zirconium monoarsenide (space group P6$_{3}$/mmc), starting prototype: NiAs by PBEsol => atomic volume 20.3 Å^3/atom
Cu$_{3}$Ni$_{4}$Ge$_{2}$ (space group P$\bar{3}$m1) by r²SCAN => mass per unit volume 9.222 g/cm3, average nearest-neighbour interatomic distance 2.420 Å, lattice parameter a 3.983 Å, c-axis lattice parameter 7.479 Å, average Ni-site bond length (14 nearest neighbors) 2.618 Å